Calculated properties

Task: estimate the r2SCAN+D4 result for ordered GaI₀.₅Br₀.₅ [P1̄].
Answer: exfoliation energy normalised by in-plane area 9.8 meV Å⁻²

Q: What does r2SCAN+rVV10 give for Zn₃Se₂Br₂ [P4̄m2]?
A: The exfoliation energy normalised by in-plane area is 13.6 meV Å⁻².

Q: What does r2SCAN+D4 give for 2H-WS2 [P63/mmc]?
A: The exfoliation energy normalised by in-plane area is 20.5 meV Å⁻².

Q: What does vdW-DF-cx give for Zr₂AsTe₂ [R3̄m]?
A: The exfoliation energy normalised by in-plane area is 28.3 meV Å⁻².

Q: What does r2SCAN+rVV10 give for LuSe3 [Cmcm]?
A: The exfoliation energy normalised by in-plane area is 23.6 meV Å⁻².